compound; symmetry; system; method; average outward relaxation of the first-neighbor shell around the defect [Å]; maximum atomic displacement in the host lattice [Å]
MoS2Se2Ti; P3m1, No. 156; point defect Ti_Mo^0, 24-atom host supercell; PBE+D3(BJ); -0.004; 0.020